Calculated properties

gallium telluride (GaTe), ultrathin sheet by HSE06 hybrid DFT -> electron affinity 3.38 eV
LaBiGa2O6 (P4/mmm), at 3 GPa by DFT (PBE) -> lattice constant a 3.890 Å, lattice constant c 7.768 Å, density 8.241 g/cm³, mean distance to the nearest neighbour 2.102 Å, shortest distance from Ga to its first shell of neighbours 1.933 Å, longest distance from Ga to its first shell of neighbours 1.951 Å